Calculated properties

| Crystal | Symmetry | Theory | Valence split off energy [eV] | Valence spin splitting [meV] | Valence spin splitting coefficient α [eV Å] | Conduction spin splitting [meV] | Conduction spin splitting coefficient α [eV Å] |
|---|---|---|---|---|---|---|---|
| RaThAs2 | R-3m | r²SCAN + SOC | 0.33 | 0.00 | 0.00 | 0.00 | 0.00 |